MeSO3H adsorbed on amorphous Si2N2O with 1.7 NH2, 3.4 OH and 3.4 NH per nm², molecular adsorption, coverage 0.85 nm⁻²
functional: RPBE-D3//r2SCAN+rVV10
remark: not checked against measurements; one small patch, and a learned potential made the glass; the surface is metastable, as it has a lower form; at best metastable, as a reacted form is lower in r2SCAN+rVV10
E_slab+ads − E_slab − E_ads,free: -0.99 eV

C2H4 adsorbed on Si(100)-(2×1) with one OH and one H per dimer, all OH on the same side of the row, molecular adsorption, coverage 0.85 nm⁻²
functional: HSE06-D3//r2SCAN+rVV10
remark: not checked against measurements; at best metastable, as a reacted form is lower in r2SCAN+rVV10
E_slab+ads − E_slab − E_ads,free: -0.33 eV

acetylacetone (enol) adsorbed on β-Si3N4(0001) with 6.0 F and 6.0 NH per nm², molecular adsorption, coverage 0.67 nm⁻²
functional: CCSD(T)-corrected RPA+rSE//r2SCAN+rVV10
remark: not checked against measurements
E_slab+ads − E_slab − E_ads,free: -0.55 eV

Br-adsorbed freestanding monolayer MoS2, surface coverage 0.72 /nm²
functional: RPBE-D3//r2SCAN+rVV10
remark: not checked against measurements
E_slab+ads − E_slab − E_ads,free: -0.72 eV
adsorption energy using one-half the total energy of free Br2 as the zero: 0.40 eV

atomic H adsorbed on bare Ge(100), with buckled dimers (p(2×2)), coverage 0.78 per nm²
functional: RPBE-D3//r2SCAN+rVV10
remark: the same calculation in r2SCAN+rVV10 missed its lab check
E_slab+ads − E_slab − E_ads,free: -2.42 eV
adsorption energy using one-half the total energy of free H2 as the zero: -0.13 eV

MoOI(ads) on O-precovered Mo(110) with an O areal density of 10.7 × 10^14 cm⁻², slab area 1.12 × 10⁻¹⁴ cm² per cell
functional: optB88-vdW//rev-vdW-DF2
remark: the same calculation in rev-vdW-DF2 missed its lab check on clean surfaces; the layer rearranges into a higher form than its reference, and a lower one may exist; the layer has a lower arrangement that the search missed
chemisorption or physisorption energy (negative if bound): -4.64 eV
shift in adsorption energy vs. the clean surface (positive if weaker): 1.80 eV

GeCl4 on hydroxylated α-Al2O3(0001) with 15.3 bridging OH per nm², molecular adsorption, coverage 0.73 nm⁻²
functional: RPBE-D3//r2SCAN+rVV10
remark: not checked against measurements
E_slab+ads − E_slab − E_ads,free: -0.52 eV

atomic Cl adsorbed on Si-terminated NiSi2(111) precovered with 3.3 (EtCp) per nm², 1.54 nm² cell
functional: RPBE//rev-vdW-DF2
remark: the same calculation in rev-vdW-DF2 missed its lab check on clean surfaces; the layer rearranges into a lower form than its reference; the search may have missed a lower arrangement of the layer
chemisorption or physisorption energy (negative if bound): -2.54 eV

adsorbed Al(C2H5)3 on Al-terminated θ-CuAl2(001)
functional: r2SCAN+rVV10//rev-vdW-DF2
remark: the same calculation in rev-vdW-DF2 missed its lab check
chemisorption or physisorption energy (negative if bound): -1.34 eV
formation energy referenced to solid Al and gas-phase CH4 and H2: 3.54 eV

SiF2I2 on the mixed cobalt/silicon-terminated CoSi (100) surface
functional: RPBE//rev-vdW-DF2
remark: the same calculation in rev-vdW-DF2 missed its lab check
chemisorption or physisorption energy (negative if bound): -0.16 eV
formation energy relative to HF(g), SiH4(g), HI(g) and H2(g): -3.53 eV

SiH3 on α-quartz SiO2(0001) with 9.7 geminal silanols per nm², molecular adsorption, coverage 0.70 nm⁻²
functional: r2SCAN+rVV10
remark: this method missed its lab check
E_slab+ads − E_slab − E_ads,free: -0.20 eV

SiClF3 on Si-terminated hexagonal MoSi2(10-11)
functional: optB88-vdW//rev-vdW-DF2
remark: the same calculation in rev-vdW-DF2 missed its lab check
chemisorption or physisorption energy (negative if bound): -0.37 eV
formation energy relative to HF(g), SiH4(g), HCl(g) and H2(g): -5.19 eV